Calculated properties

Compound; Symmetry; System; Method; Remark; Result; observed
I2 La1 O2 Y1; Imma; -; SevenNet-l3i5+D3(BJ) (machine-learned potential); -; formation energy per atom -3.0 eV atom⁻¹; -
Hf1 S1 Se1 Si2 Zr1; Imm2; -; HSE06 hybrid DFT; doubtful: the step to a band edge, which was taken from another method's bands, may not hold here; theoretical bandgap 0.0 eV; -
VW2Si6; Fmmm; (001) surface, 13.6 Å film; DFT (PBE); -; density of states within about 0.2 eV of the Fermi energy 0.561 states/eV per atom; -
galena (PbS); -; -; DFT (PBE); -; "cell length a 6.007 Å; crystallographic density D_x 7.330 g/cc; ⟨d_NN⟩ 3.004 Å; minimum atomic pair distance r_min 3.004 Å"; a = 5.94 Å (cubic), density 7.5 g/cm³ (cubic)